With r2SCAN+U, we obtain for tetragonal Mg30CoTiO32 [P4/mmm] a minimum titanium–oxygen bond distance d_min of 1.97 Å, a minimum magnesium–oxygen bond distance d_min of 2.02 Å and a minimum cobalt–oxygen bond distance d_min of 2.20 Å.
Calculations on monoclinic Tl6Br5F [C2/m] with r2SCAN+rVV10 yield a minimum thallium–fluorine bond distance d_min of 2.76 Å and a minimum thallium–bromine bond distance d_min of 3.18 Å.
Calculations on hexagonal LaMgIr [P-62m] with DFT (r2SCAN) yield a minimum magnesium–iridium bond distance d_min of 2.74 Å and a minimum lanthanum–iridium bond distance d_min of 3.07 Å.
With DFT (r2SCAN), we obtain for Ti2VNiIr2Al2 [P-4m2] a minimum iridium–aluminum bond distance d_min of 2.60 Å, a minimum nickel–aluminum bond distance d_min of 2.60 Å, a minimum titanium–iridium bond distance d_min of 2.62 Å, a minimum titanium–nickel bond distance d_min of 2.62 Å and a minimum titanium–vanadium bond distance d_min of 2.64 Å.
Calculations on orthorhombic CaPd2Au10 [Fmmm] with DFT (r2SCAN) yield a minimum palladium–gold bond distance d_min of 2.71 Å, an Au–Au nearest-neighbor distance of 2.75 Å and a minimum calcium–gold bond distance d_min of 3.15 Å.
Calculations on V2CoIr9 [P4/mmm] with DFT (r2SCAN) yield a minimum vanadium–iridium bond distance d_min of 2.64 Å, an Ir–Ir nearest-neighbor distance of 2.68 Å and a minimum cobalt–iridium bond distance d_min of 2.69 Å.
Calculations on tetragonal MgRh3Zn4 [P4/mmm] with DFT (r2SCAN) yield a minimum rhodium–zinc bond distance d_min of 2.56 Å and a minimum magnesium–zinc bond distance d_min of 2.68 Å.
Calculations on orthorhombic TlEu2Se3 [Immm] with r2SCAN+rVV10 yield a minimum europium–selenium bond distance d_min of 2.97 Å and a minimum thallium–selenium bond distance d_min of 3.01 Å.